First-principles data

crystal	case	theory	remark	result
gas-phase reaction cyclo[CH2CH2CH2CH2CHCH] → chd + H2	chd: 1,3-cyclohexadiene	r²SCAN-D4//PBE0-D3(BJ)	the same calculation in ωB97M-V missed its lab check on main-group barriers	activation enthalpy at 298 K (one step) 229.1 kJ/mol
Sb_4 cluster on α-cristobalite SiO2(101) with 4.9 single silanols per nm²	lowest-energy 3D or upright configuration	r²SCAN+rVV10	-	shortest Sb-Sb distance within the cluster 2.81 Å; shortest distance to a surface H atom 2.94 Å; net Bader charge on the cluster 0.09 e; net Hirshfeld spin moment on the cluster 0.0 μB; adhesion energy against the free cluster frozen in this shape (positive if bound) 0.51 eV
a free-standing (001) film of 6 cation layers cut from polar orthorhombic (Pca21) HfO2	polar axis c, with 1 × (OH⁻ added on the positive face and H⁺ added on the negative face) per 26 Å² cell	r²SCAN+rVV10	not checked against measurements; rough, as the bare film leaves this phase	energy change from the bare film (per pair of charges put on the faces, taking up H2O, negative if favorable) -1.065 eV
near-interfacial V_O defect with one H atom added, a-SiO2 on a-InGaZnO4, model #2	1.2 Å into the a-InGaZnO4 from interface 1	HSE	one site in one model; not checked against measurements	binding energy (positive if bound) relative to a free H atom (charge +1 before and after) 3.33 eV